Calculations on the point defect H_{i} in Li4MgTe3 (Ibca) with the study of a defect (r²SCAN, against HSE06's band edges) yield a defect's formation energy in mid-gap, under the growth that favours it of 1.64 eV and a formation energy of interstitial H⁺ at the valence-band top of 0.57 eV.
Calculations on the point defect H_{i} in LiYTe2 (P3m1) with the study of a defect (r²SCAN+rVV10, against HSE06's band edges) yield a defect's formation energy in mid-gap, under the growth that favours it of 1.64 eV.
With the study of a defect (r²SCAN+rVV10, against HSE06's band edges, with one trapped carrier's self-interaction removed), we obtain for the point defect H_{i} in TaVO5 (P21/c) a defect's formation energy in mid-gap, under the growth that favours it of -0.77 eV.
Calculations on the point defect Sb_{Te} in K2Mg2Te3 (I-4m2) with the study of a defect (r²SCAN+rVV10, against HSE06's band edges, with one trapped carrier's self-interaction removed) yield a defect's formation energy in mid-gap, under the growth that favours it of 0.60 eV.
Calculations on the point defect H_{i} in CsCuO (Cmcm) with the study of a defect (r²SCAN+rVV10, against HSE06's band edges) yield a defect's formation energy in mid-gap, under the growth that favours it of 1.92 eV.
With the study of a defect (r²SCAN, against HSE06's band edges), we obtain for the point defect N_{O} in ZnPtV2O8 (Pmma) a defect's formation energy in mid-gap, under the growth that favours it of 3.16 eV, a peak energy of the acceptor's emission of 0.85 eV and a defect's classical barrier to capture of 0.39 eV.
With the study of a defect (r²SCAN+rVV10, against HSE06's band edges), we obtain for the point defect H_{i} in K2Se2S (Cmc21) a defect's formation energy in mid-gap, under the growth that favours it of 1.25 eV.
Calculations on N on O's site in InIrV2O8 (C2/m) with the study of a defect (r²SCAN, against HSE06's band edges) yield a defect's formation energy in mid-gap, under the growth that favours it of 2.95 eV, a peak energy of the acceptor's emission of 1.05 eV and a defect's classical barrier to capture of 0.86 eV.